Simulation summary

| Compound | Symmetry | Theory | Result |
|---|---|---|---|
| BaAg9In4 | #140 | DFT (r2SCAN) | minimum silver–indium bond distance d_min 2.80 Å; shortest Ag–Ag bond length 2.81 Å; minimum barium–indium bond distance d_min 3.87 Å |
| Cs3In(SO4)3 | #161 | DFT (r2SCAN) | minimum sulfur–oxygen bond distance d_min 1.46 Å; minimum indium–oxygen bond distance d_min 2.13 Å; minimum cesium–oxygen bond distance d_min 3.05 Å |
| MoZn2Al | P4/mmm | DFT (r2SCAN) | minimum molybdenum–aluminum bond distance d_min 2.66 Å; shortest Zn–Zn bond length 2.66 Å |
| CsInUTe3 | P21/m | r²SCAN+rVV10 | minimum indium–tellurium bond distance d_min 2.93 Å; minimum uranium–tellurium bond distance d_min 3.05 Å; minimum cesium–tellurium bond distance d_min 3.75 Å |
| Na2Cd3Br8 | #12 | r²SCAN+rVV10 | minimum cadmium–bromine bond distance d_min 2.72 Å; minimum sodium–bromine bond distance d_min 2.83 Å |
| Ba2LaGaTe5 | Cmc21 | r²SCAN+rVV10 | minimum gallium–tellurium bond distance d_min 2.58 Å; minimum lanthanum–tellurium bond distance d_min 3.12 Å; minimum barium–tellurium bond distance d_min 3.43 Å |
| LaHf2Pd9 | #123 | DFT (r2SCAN) | minimum hafnium–palladium bond distance d_min 2.77 Å; shortest Pd–Pd bond length 2.80 Å; minimum lanthanum–palladium bond distance d_min 2.87 Å |
| LiEuAs | Pnma | DFT (r2SCAN) | minimum lithium–arsenic bond distance d_min 2.64 Å; minimum europium–arsenic bond distance d_min 3.09 Å |
| PtAu3Zn8 | #69 | DFT (r2SCAN) | minimum platinum–zinc bond distance d_min 2.56 Å; minimum gold–zinc bond distance d_min 2.62 Å |
| La2YScO6 | #14 | DFT (r2SCAN) | minimum scandium–oxygen bond distance d_min 2.10 Å; minimum yttrium–oxygen bond distance d_min 2.24 Å; minimum lanthanum–oxygen bond distance d_min 2.37 Å |
| Fe3NiB2 | #42 | DFT (r2SCAN) | shortest B–B bond length 2.10 Å; minimum nickel–boron bond distance d_min 2.15 Å; minimum iron–boron bond distance d_min 2.17 Å |
| Mo3Zn3C | #227 | DFT (r2SCAN) | minimum molybdenum–carbon bond distance d_min 2.13 Å; shortest Zn–Zn bond length 2.46 Å |
| Rb3Dy3TeS8 | #166 | r²SCAN+rVV10 | minimum tellurium–sulfur bond distance d_min 2.68 Å; minimum dysprosium–sulfur bond distance d_min 2.74 Å; minimum rubidium–sulfur bond distance d_min 3.31 Å |
| C12H14Cl2O5S | #2 | r²SCAN+rVV10 | minimum hydrogen–oxygen bond distance d_min 0.98 Å; minimum carbon–hydrogen bond distance d_min 1.08 Å; minimum carbon–oxygen bond distance d_min 1.23 Å; shortest C–C bond length 1.39 Å; minimum oxygen–sulfur bond distance d_min 1.53 Å; minimum carbon–chlorine bond distance d_min 1.79 Å |
| MgMn2AlGe2 | P4mm | DFT (r2SCAN) | minimum manganese–germanium bond distance d_min 2.56 Å; minimum magnesium–germanium bond distance d_min 2.61 Å; minimum aluminum–germanium bond distance d_min 2.63 Å |
| LaPu4S5 | #12 | DFT (r2SCAN) | minimum plutonium–sulfur bond distance d_min 2.81 Å; minimum lanthanum–sulfur bond distance d_min 2.91 Å |
| CsTiP2O7 | #14 | r²SCAN+U | minimum phosphorus–oxygen bond distance d_min 1.51 Å; minimum titanium–oxygen bond distance d_min 1.98 Å; minimum cesium–oxygen bond distance d_min 3.01 Å |
| Mn13Fe3O32 | C2/m | r²SCAN+U | minimum iron–oxygen bond distance d_min 1.89 Å; minimum manganese–oxygen bond distance d_min 1.90 Å |
| Nb6CrRh | #139 | DFT (r2SCAN) | minimum niobium–chromium bond distance d_min 2.76 Å; minimum niobium–rhodium bond distance d_min 2.76 Å; shortest Nb–Nb bond length 2.80 Å |
| CaLaCu | #63 | DFT (r2SCAN) | shortest Cu–Cu bond length 2.68 Å; minimum lanthanum–copper bond distance d_min 3.02 Å; minimum calcium–copper bond distance d_min 3.38 Å |
| RbGdZnSe3 | Cmcm | r²SCAN+rVV10 | minimum zinc–selenium bond distance d_min 2.42 Å; minimum gadolinium–selenium bond distance d_min 2.89 Å; minimum rubidium–selenium bond distance d_min 3.44 Å |
| Y2IrSi3 | P63/mmc | DFT (r2SCAN) | minimum iridium–silicon bond distance d_min 2.35 Å; minimum yttrium–iridium bond distance d_min 3.04 Å; minimum yttrium–silicon bond distance d_min 3.05 Å |
| Sr2Au4InSi3 | #115 | DFT (r2SCAN) | minimum gold–silicon bond distance d_min 2.45 Å; minimum gold–indium bond distance d_min 2.73 Å; minimum strontium–gold bond distance d_min 3.35 Å |
| C15H10N4O2 | P-1 | r²SCAN+rVV10 | minimum hydrogen–nitrogen bond distance d_min 1.04 Å; minimum carbon–hydrogen bond distance d_min 1.08 Å; minimum carbon–oxygen bond distance d_min 1.24 Å; minimum carbon–nitrogen bond distance d_min 1.32 Å; shortest C–C bond length 1.38 Å |